DFT results

Crystal	Symmetry	Method	Result
cubic CaO$_3$Sn	-	r2SCAN	formation energy from the elements -2.39 eV atom⁻¹
HfOS$_3$Sn	Cm	r2SCAN	minimum first-shell coordination distance d$_{min}$ of Hf 1.909 angstrom; longest center-to-vertex distance in the Hf coordination polyhedron 2.217 angstrom